Task: estimate the HSE06 on r²SCAN geometries result for an In atom (bonded to 5 O at 2.04 to 2.27 Å) in amorphous indium gallium zinc oxide with an atomic ratio of In:Ga:Zn = 2:1:1 (non-defective cell, melt-quench realization 6) (remark: such values missed their lab check, which had only other elements; a learned potential made the glass).
Answer: ¹¹⁵In quadrupolar coupling constant C_Q 208 MHz

Task: estimate the RPBE ΔSCF on r²SCAN+rVV10 geometries result for a surface Ru atom (bonded to O and 9 Ru, and to 2 C of the adsorbate; 0.9 Å below the adsorbate-free surface's top heavy atom; one of 3 alike) beside intact adsorbed benzene on O(2×2)/Ru(0001) surface with hcp-site O at 1/4 ML coverage (at a coverage of 0.99/nm²) (remark: its lab check passed, but had no case like this).
Answer: binding energy E<sub>b</sub> of the ruthenium 3d5/2 level with respect to the Fermi energy after calibration to one experimental line 280.07 eV and ruthenium 3d5/2 core-electron binding energy shift (ΔCEBE) from the same level in the substrate 0.08 eV

Q: What does r²SCAN+rVV10//rev-vdW-DF2 give for the reaction HBr* → Br* + H* on Si-terminated C54-TiSi2(111) precovered with 8.8 Br per nm² (1.36 nm² cell) (remark: the same calculation in rev-vdW-DF2 missed its lab check on clean surfaces' barriers; the surface itself rearranges; an adsorbed state may be short-lived; the layer has a lower arrangement that the search missed; the layer rearranges into a higher form than its reference, and a lower one may exist; the search may have missed a lower arrangement of the layer; may include a further rebuilding of the surface; the layer is metastable)?
A: The reaction barrier measured from the adsorbed reactant is 1.13 eV.

Task: estimate the PBEsol result for a free-standing (110) slab, 0.8 nm thick, of cobalt aluminide (space group Pm-3m, No. 221) (4 atomic planes, ordered array of 8.9 F adatoms per nm² on the upper surface, at 300 K, current flow in the [1-10] direction) (remark: not checked against measurements).
Answer: Sharvin conductance per width G<sub>Sh</sub>/W at a Fermi-level offset of -0.2 eV 5.76 G₀/nm, Sharvin conductance per width G<sub>Sh</sub>/W at a Fermi-level offset of -0.1 eV 5.00 G₀/nm, Sharvin conductance per width G<sub>Sh</sub>/W at a Fermi-level offset of +0.1 eV 3.62 G₀/nm and Sharvin conductance per width G<sub>Sh</sub>/W at a Fermi-level offset of +0.2 eV 3.03 G₀/nm

Task: estimate the PBEsol result for the band of the bend of OH bonded to Ga (the higher in wavenumber of 2 such; one mode per cell) on amorphous InGaZnO<sub>4</sub> surface model (OH coverage = 6.9 nm⁻²) (1.2 nm² supercell) (remark: such values missed their lab check in r2SCAN+rVV10; one small patch, and a learned potential made the glass).
Answer: harmonic vibrational frequency 1016 1/cm

Q: What does ωB97M-V//r²SCAN+rVV10 give for atomic N adsorbed on amorphous SiO2 with 4.1 Si-CH3 per nm² (surface coverage 0.69 /nm²) (remark: not checked against measurements; one small patch, and a learned potential made the glass; at best metastable, as a reacted form is lower in r2SCAN+rVV10; a bond of the surface opens)?
A: The adsorption energy (negative if bound) is -0.80 eV and the adsorption energy with respect to 1/2 N<sub>2</sub>(g) is 4.21 eV.

Task: estimate the r²SCAN+rVV10 result for Gd-doped wurtzite GaN with Gd on 8.33% of cation sites ((0001) film, equibiaxial strain -1%, one SQS realization (Ga<sub>44</sub>Gd<sub>4</sub>N<sub>48</sub>), single polarization domain) (remark: this method missed its lab check).
Answer: piezoelectric strain coefficient d<sub>33</sub>,f of a clamped thin film, normal to the film plane 2.49 pm/V

Q: What does scalar-relativistic r²SCAN give for an isolated H⁰–Te⁰ atom pair (spin treatment: unrestricted, state: lowest found)?
A: The S² expectation value at an internuclear distance of 0.6 Å is 0.76, the S² expectation value at an internuclear distance of 0.7 Å is 0.76, the S² expectation value at an internuclear distance of 0.8 Å is 0.76, the S² expectation value at an internuclear distance of 0.9 Å is 0.76, the S² expectation value at an internuclear distance of 1 Å is 0.76 and the S² expectation value at an internuclear distance of 1.1 Å is 0.76.

Task: estimate the LAK on r²SCAN geometries result for a metal with a share of the trapped electrons at an O vacancy holding one H (charge -1; with two electrons trapped on metals) in amorphous Ga2O3 (remark: such values missed their lab check; a learned potential made the glass; some sites include a lasting rearrangement of the glass; most sites are probably less stable than at charge +1).
Answer: mean abs(C_Q) of ⁷¹Ga for 22 sites with Ga as that atom 27.0 MHz, absolute ⁷¹Ga C_Q (lowest of 22 sites where that metal is Ga) 16.9 MHz, maximum absolute ⁷¹Ga quadrupolar coupling constant C_Q among 22 sites where that atom is Ga 40.5 MHz and standard deviation (1σ) of the magnitude of the ⁷¹Ga quadrupolar coupling constant C_Q over 22 sites where that atom is Ga 6.0 MHz

Task: estimate the HSE06-D3(BJ)//r²SCAN+rVV10 result for the reaction SiH4(g) → SiH3* + H* (dissociative adsorption) at the two atoms of one dimer (bare Si and bare Si) on clean Si(001)-2×1, with one P atom just under the site (2.36 nm² cell) (remark: not checked against measurements; its electronic state is in doubt).
Answer: adsorption energy before reaction, E(adsorbed) − E(separated) -0.50 eV and energy change on going from the separated reactants to the product -2.43 eV

Q: What does r2SCAN give for Ga on a lattice site (GaRh) in fcc rhodium (remark: the same calculation in PBEsol missed its lab check)?
A: The triply degenerate eigenvalue of the elastic dipole tensor (> 0 for dilatation of the crystal) is 0.4 eV.

Q: What does ωB97M-V//r²SCAN+rVV10 give for SiH<sub>4</sub> adsorbed at the bare (10-10) facet of GaN (associative (non-dissociative) adsorption at 1.01 nm⁻²) (remark: not checked against measurements; at best metastable, as a reacted form is lower in r2SCAN+rVV10)?
A: The adsorption energy (negative if bound) is -0.49 eV.